Calculations on one NO molecule in amorphous TiSi₂O₆ network (at one cell's bottleneck, in a ring of 3 Ti, 3 Si and 6 O atoms, centred 2.16 Å from the nearest atom of the undisturbed glass, closest contact N to O 2.32 Å) with rev-vdW-DF2 on r²SCAN+rVV10 geometries (remark: not checked against measurements; a learned potential made the glass; the search can miss sites where the gas takes an electron or reacts) yield a barrier to permeation (highest point of the easiest path through the glass, relative to the free gas) of 0.82 eV and a barrier to diffusion (highest point of the easiest path through the glass, relative to the lowest site) of 1.17 eV.
With PBE0-D3(BJ) on r²SCAN+rVV10 geometries, we obtain for one N2 molecule in amorphous GeO₂ network (at one cell's bottleneck, in a ring of 11 Ge and 11 O atoms, centred 1.72 Å from the nearest atom of the undisturbed glass, closest contact N to O 2.57 Å) (remark: not checked against measurements; a learned potential made the glass; the top is approximate, as no saddle converged) a barrier to permeation (highest point of the easiest path through the glass, relative to the free gas) of 1.38 eV and a barrier to diffusion (highest point of the easiest path through the glass, relative to the lowest site) of 1.56 eV.
Calculations on one triplet O2 molecule in amorphous Zr₂Al₂O₇ network (at one cell's bottleneck, centred 1.18 Å from the nearest atom of the undisturbed glass, closest contact O to Al 1.89 Å) with r²SCAN on r²SCAN+rVV10 geometries (remark: not checked against measurements; a learned potential made the glass; bonds of the glass change; the search can miss sites where the gas takes an electron or reacts; for the intact gas, which may also react with the glass; the gas is partly an ion, which semilocal DFT favours; some of the gas's spin passes to the glass; a lower path may be missing) yield a barrier to permeation (highest point of the easiest path through the glass, relative to the free gas) of 5.35 eV and a barrier to diffusion (highest point of the easiest path through the glass, relative to the lowest site) of 3.46 eV.
Calculations on one H2 molecule in amorphous La₂Si₂O₇ network with r²SCAN on r²SCAN+rVV10 geometries (remark: not checked against measurements; a learned potential made the glass; in some cells a lower path may be missing, or the barrier is only a lower bound for its path, or a structure isn't fully relaxed, or the top is approximate, as no saddle converged) yield a barrier to permeation (highest point of the easiest path through the glass, relative to the free gas, median over 5 cells) of 1.08 eV and a barrier to diffusion (highest point of the easiest path through the glass, relative to the lowest site, median over 5 cells) of 1.10 eV.
Calculations on one Kr atom in silicon (amorphous, hydrogenated, 10 at.% H, cell formula H₁₂Si₁₀₈) (at one cell's bottleneck, in a ring of 16 Si atoms, centred 1.36 Å from the nearest atom of the undisturbed glass, closest contact Kr to H 2.31 Å) with rev-vdW-DF2 on r²SCAN+rVV10 geometries (remark: not checked against measurements; a learned potential made the glass) yield a barrier to permeation (highest point of the easiest path through the glass, relative to the free gas) of 2.33 eV and a barrier to diffusion (highest point of the easiest path through the glass, relative to the lowest site) of 2.03 eV.
Calculations on one Kr atom in OSG network (SiCOH) of composition Si₂₂C₂₂O₃₃H₆₆ with as many CH3 groups as silicon atoms (at one cell's bottleneck, centred 1.68 Å from the nearest atom of the undisturbed glass, closest contact Kr to H 2.78 Å) with r²SCAN+rVV10 (remark: not checked against measurements; the glass is a bond-switching model; what the saddle joins is unconfirmed; the top is approximate, as no saddle converged) yield a barrier to permeation (highest point of the easiest path through the glass, relative to the free gas) of 0.32 eV, a barrier to diffusion (highest point of the easiest path through the glass, relative to the lowest site) of 0.57 eV and a zero-point correction to the barrier to permeation of 0.01 eV.
With r²SCAN+rVV10, we obtain for one Ne atom in amorphous MgAl2O4 (at one cell's bottleneck, in a ring of 4 Al, 1 Mg and 5 O atoms, centred 1.38 Å from the nearest atom of the undisturbed glass, closest contact Ne to O 2.18 Å) (remark: not checked against measurements; a learned potential made the glass; bonds of the glass change) a barrier to permeation (highest point of the easiest path through the glass, relative to the free gas) of 2.63 eV, a barrier to diffusion (highest point of the easiest path through the glass, relative to the lowest site) of 2.16 eV and a zero-point correction to the barrier to permeation of 0.04 eV.
Calculations on one He atom in BSG oxide with a 4:15 B-to-Si atomic ratio (simulation cell Si₃₀B₈O₇₂) with r²SCAN on r²SCAN+rVV10 geometries (remark: not checked against measurements; the glass is a bond-switching model) yield a barrier to permeation (highest point of the easiest path through the glass, relative to the free gas, median over 5 cells) of 0.25 eV and a barrier to diffusion (highest point of the easiest path through the glass, relative to the lowest site, median over 5 cells) of 0.26 eV.
With r²SCAN on r²SCAN+rVV10 geometries, we obtain for one Ar atom in amorphous Ta₃N₅ network (at one cell's bottleneck, in a ring of 5 Ta and 5 N atoms, centred 1.68 Å from the nearest atom of the undisturbed glass, closest contact Ar to N 2.50 Å) (remark: not checked against measurements; a learned potential made the glass; bonds of the glass change; a lower path may be missing) a barrier to permeation (highest point of the easiest path through the glass, relative to the free gas) of 5.12 eV and a barrier to diffusion (highest point of the easiest path through the glass, relative to the lowest site) of 4.70 eV.
Calculations on one H2 molecule in amorphous Na2Si2O5 (at one cell's bottleneck, in a ring of 2 Na, 5 Si and 7 O atoms, centred 1.1 Å from the nearest atom of the undisturbed glass, closest contact H to O 2.15 Å) with rev-vdW-DF2 on r²SCAN+rVV10 geometries (remark: not checked against measurements; a learned potential made the glass; bonds of the glass change; one of the path's saddles is unconfirmed, so the barrier may be too low) yield a barrier to permeation (highest point of the easiest path through the glass, relative to the free gas) of 0.48 eV and a barrier to diffusion (highest point of the easiest path through the glass, relative to the lowest site) of 0.59 eV.
With r²SCAN+rVV10, we obtain for one Ne atom in amorphous ZrSiO4 (remark: not checked against measurements; a learned potential made the glass) a barrier to permeation (highest point of the easiest path through the glass, relative to the free gas, median over 5 cells) of 1.19 eV, a barrier to permeation with zero-point energy (highest point of the easiest path through the glass, relative to the free gas, median over 5 cells) of 1.22 eV, a barrier to diffusion (highest point of the easiest path through the glass, relative to the lowest site, median over 5 cells) of 1.28 eV and a barrier to diffusion with zero-point energy (highest point of the easiest path through the glass, relative to the lowest site, median over 5 cells) of 1.30 eV.
Calculations on one H2O molecule in amorphous GeS2 (at one cell's bottleneck, centred 2.58 Å from the nearest atom of the undisturbed glass, closest contact H to S 2.44 Å) with r²SCAN+rVV10 (remark: not checked against measurements; a learned potential made the glass; what the saddle joins is unconfirmed; the barrier is only a lower bound for its path; one of the path's saddles is unconfirmed, so the barrier may be too low; a lower path may be missing) yield a barrier to permeation (highest point of the easiest path through the glass, relative to the free gas) of 0.09 eV, a barrier to diffusion (highest point of the easiest path through the glass, relative to the lowest site) of 1.53 eV and a zero-point correction to the barrier to permeation of 0.06 eV.